Simulation summary

We ran DFT-r2SCAN on Pd incorporated on the Ge sublattice in Mn2CoGe in F-43m (on 1 of 8 sublattice sites) and found that its substitution energy is -0.25 eV.
We ran DFT-PBEsol on Pt substituting for Ni in Fe2NiGa in P4/mmm (12.5% Pt) and found that its lattice constant a is 3.505 Å, its lattice constant c is 3.796 Å, its mean distance from the doped site to its 12 nearest neighbours is 2.602 Å and its change in volume per atom is 1.827 %.